Task: estimate the dielectric-dependent r2SCAN hybrid on r2SCAN geometries result for Al on Si's site at the C core of the Lomer edge dislocation in cubic silicon carbide (F-43m) (Burgers vector 1/2⟨110⟩, line along ⟨110⟩, glide plane (001), core structure: 5/7 ring, one defect per 12.3 Å of line) (remark: the same calculation in r2SCAN missed its lab check in Si; the crystal between the cell's cores is strongly sheared).
Answer: dislocation binding energy of the defect with charge -1, positive if attractive 1.26 eV